Calculated properties

1. Ba2Cu2CoAmO7 in Pmmm: HSE06 size of the largest magnetic moment inside any americium atomic sphere 5.32 Bohr magnetons, size of the largest magnetic moment inside any cobalt atomic sphere 2.03 Bohr magnetons, size of the largest magnetic moment inside any copper atomic sphere 0.74 Bohr magnetons, size of the largest magnetic moment inside any oxygen atomic sphere 0.19 Bohr magnetons
2. SrCa2Cl6 in P-31m: r2SCAN+rVV10 shifted to the HSE06 gap long-wavelength limit of the optical refractive index n_∞ 1.66, high-frequency dielectric constant 2.74, index of refraction n for 589 nm light 1.68, zero-frequency electronic birefringence Δn(0) 0.018, birefringence at a wavelength of 589 nm 0.019, Abbe number 46
3. AlVWO6 in P-31c: r2SCAN+U average QTAIM charge of Al 2.59 e, average QTAIM charge of V 2.05 e, average QTAIM charge of W 3.22 e, average QTAIM charge of O -1.31 e
4. C12H10O12Pb3 in C2/c: r2SCAN+rVV10 mean atoms-in-molecules (AIM) basin volume for Pb 23.5 Å^3, mean atoms-in-molecules (AIM) basin volume for H 5.6 Å^3, mean atoms-in-molecules (AIM) basin volume for C 6.1 Å^3, mean atoms-in-molecules (AIM) basin volume for O 15.0 Å^3
5. MgV2Ru3 in P4/mmm: r²SCAN spectral reflectance R(λ) at 450 nm 65 %, spectral reflectance R(λ) at 550 nm 64 %, spectral reflectance R(λ) at 633 nm 65 %, spectral reflectance R(λ) at 650 nm 65 %
6. Na2ScGaBr6 in R3: r2SCAN+rVV10 shifted to the HSE06 gap long-wavelength limit of the optical refractive index n_∞ 1.94, high-frequency dielectric constant 3.77, index of refraction n for 589 nm light 2.03, zero-frequency electronic birefringence Δn(0) 0.002, birefringence at a wavelength of 589 nm 0.007, Abbe number 14
7. BiGaO3 in Pcca: r²SCAN density-of-states mass of conduction electrons 0.36 m_0, CB effective density of states at 300 K 5.5e+18 cm^-3, ΔE to next CB 1.62 eV, hole eff. mass 1.6 m_0, m*_DOS,h 2.5 m_0, valence-band effective DOS at 300 K 9.9e+19 cm^-3
8. BaPdIn2Ge in I4mm: r²SCAN In 5p electron count per atom (filled states) 2.1, mean energy of the filled indium 5p states measured from the Fermi level -3.11 eV, Ge 4s electron count per atom (filled states) 1.5, mean energy of the filled germanium 4s states measured from the Fermi level -8.16 eV, Ge 4p electron count per atom (filled states) 3.1, mean energy of the filled germanium 4p states measured from the Fermi level -2.43 eV
9. C11H14O3S2 in P21: r2SCAN+rVV10 average QTAIM charge of C 0.02 e, average QTAIM charge of H 0.07 e, average QTAIM charge of O -1.32 e, average QTAIM charge of S 1.38 e
10. MnVF6 in P-1: r2SCAN+U effective mass of holes at an angle of 18° to [1−1−1] 4.4 m_0, effective mass of holes at an angle of 22° to [11−1] 5.9 m_0, effective mass of holes at an angle of 2° to [1−11] 7.2 m_0
11. MgH2 in Pbca: r²SCAN slope of E_g versus pressure 38.8 meV/GPa, calculated change in band gap per unit volumetric strain -2.09 eV, calculated direct-gap volume deformation potential a_V -2.09 eV, bulk modulus −V(∂P/∂V) 53.9 GPa; vs experiment: bulk modulus = 49.8 GPa (AuSn2 type)
12. L12 ScIr3 in Pm-3m: HSE06 calculated band gap E_g 0.00 eV